Computed values

crystal  space group  case  theory  lattice parameter a [Å]  unit cell dimension b [Å]  lattice parameter c [Å]  average distance from the dopant site to its 4 nearest neighbors [Å]  change in average atomic volume [%]
Ga5In3As8  Fmm2  Ge replacing As (next to 4 Ga), 1 of 16 replaced  r2SCAN  8.247  8.193  23.52  2.450  0.135